* zinc-blende SiGe (No. 216), C_i defect, an ordered alloy, charge +1, spin 1/2, about C2v symmetry, nucleus: Si with 4 Ge at 2.33 to 2.41 Å, 3.49 Å from the atom with the most spin, mean of 2 alike: PBEsol on HSE06 geometries (remark: sensitive to the k-mesh) Voronoi spin population of the atom 0.013 electrons